When NaNi2O4 (space group P2/m) is calculated with r2SCAN, the equilibrium crystal shape (ECS) elongation is 1.02, the flatness of the equilibrium crystal shape is 1.485, the largest {hkl} Wulff area fraction is 46 %, the area-averaged γ of the equilibrium crystal shape (ECS) is 0.75 J m⁻² and the E_form (5 nm NP) is -1.180 eV/atom.

When a (010)-oriented Hf3CP surface (space group Cmcm) is calculated with r2SCAN, the specific surface energy is 1.82 J m⁻².

When AgZn2AlSe4 (space group I-42m) is calculated with r2SCAN, the clamped-ion permittivity ε∞ computed with the r2SCAN functional is 6.34.

We ran HSE06 with spin-orbit coupling where it matters, over all directions on MgBe2S3 (space group Cc) (carriers: electrons) and found that its effective mass of electrons is 0.40 m₀.

We ran r2SCAN (on a learned potential's structures, which DFT didn't relax again where its forces were small, with any size correction from that potential's own relaxations) on Na2Ti2Si2O9 (space group Pbcn) and found that its activation barrier for interstitial hydrogen migration in three dimensions is 0.945 eV.

When Sr4SiAs4 (space group P-43n) is calculated with HSE06, the theoretical smallest direct gap is 1.73 eV.

We ran the single-layer tool (HSE06, on r2SCAN+rVV10's structure) on SiTeS (space group P2_1/c) and found that its HSE06 band gap of the free-standing monolayer is 2.90 eV.

We ran G0W0 with spin-orbit coupling on CdBeO2 (space group I-42d) and found that its theoretical E_gap is 3.42 eV.

When Sm2Rh2Cu (space group Immm) is calculated with r2SCAN+rVV10, the plasma energy along the a direction is 4.56 eV, the plasma frequency for light polarized along b is 3.57 eV, the unscreened plasma frequency along c is 4.02 eV and the largest principal plasma frequency is 4.56 eV.

When ThHf2N4 (space group Cmcm) is calculated with r2SCANh, the formation energy is -1.93 eV/atom.

We ran r2SCAN+rVV10 on SrGa2As2 (space group R-3m) and found that its density ρ is 5.19 g/cm^3, its energy above the lowest-energy combination of other phases is 12 meV/atom and its crystal binding energy relative to isolated atoms is 3.60 eV/atom. When SrGa2As2 (monoclinic, P2/m) is measured, the density is 5.175 g/cm³ (200 K, X-ray density).

When a dilute Rh solute in RuB (space group P-6m2) is calculated with r2SCAN, the dilute heat of solution of Rh is -0.22 eV, the heat of solution of rhodium at its solubility limit is 0.29 eV and the misfit volume of Rh is 0.3 Å^3.